With DFT (r2SCAN), we obtain for Ca2LaCuSe4 (Cmmm, No. 65) (remark: doubtful) a directional harmonic mean hole mass ⟨1/mh*⟩⁻¹ of 0.652 mₑ.